compound & symmetry & case & functional & remark & result \\
\hline
the reaction CH3CH2CH3* → CH3CH2CH2* + H* on Si-terminated Mo5Si3(110) & - & - & harmonic transition-state theory on rev-vdW-DF2 & this method missed its lab check on barriers & log10 of the forward rate coefficient in s⁻¹ at 200 °C 2.1; log10 of the forward rate coefficient in s⁻¹ at 300 °C 3.7; log10 of the forward rate coefficient in s⁻¹ at 400 °C 4.8; log10 kb (s⁻¹ per site, unit coverages) at 300 °C 2.1; log10 of the reactive sticking probability at 300 °C -8.7 \\
reaction SnF₄(NH₃)(g) → SnF₃(NH₃)(g) + F(g) & - & - & CCSD(T)//ωB97X-D3(BJ) & not checked against measurements & bond cleavage energy at 0 K 4.94 eV \\
Al segregated to the Ir(111)/Ru(0001) coherent interface & - & one solute atom per 0.77 nm², matched at 1:1 surface cells, rotated by 0°, Ru strained by 0.5% and 0.5% & r2SCAN & not checked against measurements; an idealized interface, with no sites tried inside the Ru; the conductor would break within itself first & free-surface segregation energy in iridium, solute on the Ir fracture surface, referenced to a bulk substitutional site (negative if bound) -0.36 eV \\
diamond cubic Si & Fd3̄m & Ga-Al pair (Ga_Si–Al_Si), net spin 1 μB at charge -1 and 0 μB at charge -2 & DD-r2SCAN & the pair isn't bound at some charges & ΔQ (-1/-2) 1.59 amu^½ Å; largest shift in atomic position between the relaxed -1 and -2 charge states 0.13 angstrom \\
monoclinic ZrO2 & P21/c & Cl on O's site next to Ga on Zr's site, charge 0, on the O site with 3 Zr at 2.05 to 2.16 Å & r2SCAN & - & q_Bader(O) for one atom 5.0 Å from the defect center -1.36 e; q_Bader(O) for one atom 5.2 Å from the defect center -1.35 e; q_Bader(O) for one atom 5.3 Å from the defect center -1.31 e; q_Bader(O) for one atom 5.4 Å from the defect center -1.34 e \\
otherwise unpassivated InP(110) surface & - & reaction H* + H* → H2(g) (recombinative desorption) at two top atoms that face each other across a trough (In-H and P-H), 1.47 nm² cell & transition-state theory on HSE06-D3(BJ)//r2SCAN+rVV10 & r2SCAN+rVV10 missed its lab check on barriers & log10 of k in 1/s for the activated step at a temperature of 400 °C 7.3; log10 of k in 1/s for the activated step at a temperature of 550 °C 8.3; log10 of k in 1/s for the activated step at a temperature of 700 °C 9.0 \\
adsorbate-free Ir (111) facet & - & surface Ir atom (bonded to 9 Ir, and to Al of the adsorbate; level with the adsorbate-free surface's top heavy atom) beside intact adsorbed Al(NMe2)3, coverage 0.98 per nm² & r2SCAN ΔSCF on r2SCAN+rVV10 geometries & its lab check passed, but had no case like this & EB(Ir 4f7/2) (EF = 0, calibrated to one experimental line) 60.28 eV; Ir 4f7/2 core-level shift with respect to the substrate line -0.52 eV; ΔBE_initial(Ir 4f7/2) vs. substrate peak -0.63 eV; Ir 4f7/2 XPS shift due to final-state effects, measured from the substrate's own peak 0.11 eV \\
(0001) surface of β-Si₃N₄ bearing 6.0 NH₂ and 6.0 NH per square nanometer & - & band of the bend of NH bonded to two Si (2 modes per cell) at the reacting site before the step Mo(CO)6 → Mo(CO)5* + CO, 1.5 nm² cell & PBEsol & not checked against measurements; rough, from few k-points & IIR per cell (in-plane, x + y) 440 km/mol \\
reaction of SiH₂(OH)-SiH₃ with H₂O₂/NH₃ in water (Si-Si bond oxidation, silicon cluster model) & - & 3 further explicit waters, etchant at 1 mol/L, its parts already together, multistep oxidation & ωB97M-V/SMD//B3LYP-D4 & this method missed its lab check & G_rel of the reactant complex (RC) at 25 °C, with the infinitely separated reactants set to zero 20.6 kJ/mol; Gibbs free energy of the first transition state (Si-O bond formation and H transfer) relative to the separated reactants at 25 °C 37.5 kJ/mol; ΔGIM relative to the sum of the isolated reactants (adduct intermediate, T = 25 °C) 32.2 kJ/mol; Gibbs free energy of TS2 (Si–O formation, Si–Si and O–O cleavage, H transfer) relative to the separated reactants at 25 °C 51.1 kJ/mol; Gibbs free energy of the product complex relative to the separated reactants at 25 °C -518.2 kJ/mol \\
aqueous Al-N scission with HCl as the etching species (Al(OH)₂(H₂O)-NHAl(OH)₂(H₂O) cluster for AlN) & - & 3 further explicit waters, etchant at 1 mol/L, its parts already together, direct path with no adduct & r2SCAN-D4/SMD//B3LYP-D4 & this method missed its lab check; the metal has fewer neighbors than in many solids, so may react far more easily than its film; the metal may hold too few waters; ωB97M-V's barriers on metals are below measured ones; forms with a further bridge, which can be much lower, were left out & largest free energy barrier at 25 °C measured from the reactants or any preceding minimum 58.6 kJ/mol; log₁₀(k_TST/s⁻¹) per bond (25 °C, [preassociated etchant] = 1 M) 2.5 \\
Cu_i near the SiO₂/Si₃N₄ interface & - & 0.5 Å into the amorphous SiO2 from interface 2, bonded to 2 N + 2 O at charge +2, bonded to 1 N + 1 O + 2 Si at charge -1 & HISS & one site in one model; not converged with the cell's size; its depth differs with its charge; the same calculation in HSE06 missed its lab check & Hubbard U of the defect level, U_eff, with q = 0 as the middle charge state -0.84 eV \\
amorphous indium-gallium oxide (2:1 In:Ga) & - & O atom (bonded to 3 In and 1 Ga at 1.87 to 2.30 Å), defect-free, quenched sample 7 & r2SCAN & such values missed their lab check; a learned potential made the glass & ¹⁷O quadrupole coupling C_Q (eQV_zz/h) 3.64 MHz; quadrupolar asymmetry 0.55 \\
gaseous MoH(CO)4 & - & name: tetracarbonylhydridomolybdenum & G0W0@ωB97X-D3(BJ)//ωB97X-D3(BJ) & not checked against measurements & BE of occupied level 1 (levels counted from the highest, degeneracies grouped) 7.8 eV; BE of occupied level 2 (levels counted from the highest, degeneracies grouped) 8.0 eV; BE of occupied level 3 (levels counted from the highest, degeneracies grouped) 8.3 eV; BE of occupied level 4 (levels counted from the highest, degeneracies grouped) 8.5 eV; BE of occupied level 5 (levels counted from the highest, degeneracies grouped) 11.1 eV; BE of occupied level 6 (levels counted from the highest, degeneracies grouped) 13.7 eV \\
the reaction cyclo[C(C(CH2)(CH3))CHCHC(CH3)(O)CHCH]* → cyclo[C(C(CH)(CH3))CHCHC(CH3)(O)CHCH]* + H* on Ru(10-11) & - & - & harmonic transition-state theory on optB88-vdW//rev-vdW-DF2 & the same calculation in rev-vdW-DF2 missed its lab check on barriers & log10 kb (s⁻¹ per site, unit coverages) at 300 °C 6.1 \\
O vacancy with added 2 F near the interface of HfO2/SiO2 on Si(001) (model 2) & - & 0.0 Å into the Si from interface 1, the upper (001) face of Si against SiO2 & HSE06 & one site in one model; shallow levels aren't counted & most stable charge state over the full Si bandgap 0.00 e \\
GaN (P63mc) with F on 2.78% of the N sites (1.2×10²¹ cm⁻³) & - & periodic array of neutral dopants, at the undoped r2SCAN lattice, site symmetry m, no spin-orbit coupling & r2SCAN & not checked against measurements; another form is close in energy, and other methods may prefer it & change in VBM energy due to doping, with the host atom cores as reference -0.073 eV; spectral weight PKm(k) of the valence band edge state 91 %; F character of the VBM 0.3 % \\
W & Im-3m & step along [-111] on the (211) surface, unreconstructed, one layer high, from the vicinal (312) surface with terraces 6.7 Å wide & RPBE on rescaled PBEsol geometries & such dipoles came out smaller than the few measured ones & step-edge dipole p_step per unit cell along the step (positive if the work function drops) -0.049 D \\
HfHNF(a) → HfNF(a) + H(a) on HfN(100)-Hf/N & - & - & harmonic transition-state theory on RPBE//rev-vdW-DF2 & - & log10 of the forward rate coefficient in s⁻¹ at 200 °C 3.4; log10 of the forward rate coefficient in s⁻¹ at 300 °C 5.2; log10 of the forward rate coefficient in s⁻¹ at 400 °C 6.4; log10 kb (s⁻¹ per site, unit coverages) at 300 °C 8.5 \\
O vacancy near the interface between amorphous SiO₂ and monolayer MoS₂, SiO₂ on top & - & 2.5 Å into the amorphous SiO2 from interface 1, total charge 0, reaction: Si-Si + NH3 → Si-NH2 + H-Si & r2SCAN+rVV10 & one path at one site in one model; not checked against measurements & activation barrier in the forward direction 1.34 eV; reverse activation energy 2.73 eV; total-energy change from initial to final state -1.39 eV \\
bare GaAs(110) & - & C atom (bonded to 3 H and Pt; C-Pt 2.03 Å) of intact adsorbed Pt(MeCp)Me3, coverage 0.74 per nm² & PBEsol ΔSCF on r2SCAN+rVV10 geometries & not checked against measurements; partly dissociated, with a bond stretched by over 18%; less sure, as electrons probably drifted into a level that the hole pulls down & core-level C 1s binding-energy shift (relative to C bonded to 3 H and Pt in gaseous Pt(MeCp)Me3) 0.16 eV \\
clean GaN(101̄0) & - & surface N atom (bonded to 3 Ga, and to Ru of the adsorbate; 0.1 Å below the adsorbate-free surface's top heavy atom) beside reacted RuO4 (split into O3Ru (on Ga and N) and O (on Ga)), coverage 1.01 per nm² & r2SCAN on r2SCAN+rVV10 geometries & other products may be lower & Bader charge on N in the ground state -1.44 e; Bader charge on core-ionised N, counting the hole's positive charge -1.28 e \\
amorphous gallium-zinc oxide (2:1 Ga:Zn) & - & Zn atom (with a share of the trapped electrons; neighbours O at 2.00, 2.01 and 2.08 Å; nearest metal Zn at 2.39 Å; 2.55 Å from the defect) at interstitial H (charge -1; as a hydroxyl; nearest metals Ga at 2.4 Å, Zn at 2.5 Å, Zn at 3.1 Å, Ga at 3.1 Å and Zn at 3.2 Å) & HSE06 ΔSCF on r2SCAN geometries & not checked against measurements; a learned potential made the glass; it may ionize in a larger cell; metals trap two of the electrons; without the cell's charged background, about 0.2 eV higher per unit of positive charge & core-electron binding energy shift ΔCEBE of Zn 2p from the Zn mean in the defect-free film -0.81 eV \\
reaction Ru(dmbd)(CO)3* → Ru(CO)3* + dmbd* on Al-terminated RuAl(100) precovered with 22.3 Ru per nm² & - & 1.61 nm² cell, dmbd: 2,3-dimethylbutadiene & harmonic transition-state theory on RPBE//rev-vdW-DF2 & the surface itself rearranges; may include the slab's own magnetism; the layer rearranges into a higher form than its reference, and a lower one may exist; the search may have missed a lower arrangement of the layer; no saddle was found on the path; may be too fast, as any rise to the separated fragments isn't counted & log10 of the reactive sticking probability at 300 °C 0.0 \\
rutile MgF₂ & - & C incorporated on the Mg sublattice (C_Mg) & G₀W₀@r2SCAN + r2SCAN relaxation energies & the host's gap may be too narrow; not converged with the cell's size; not checked against measurements & (+/2+) thermodynamic transition level above the valence band edge 6.23 eV; (0/+) thermodynamic transition level above the valence band edge 6.01 eV; (-/0) thermodynamic transition level above the valence band edge 8.46 eV \\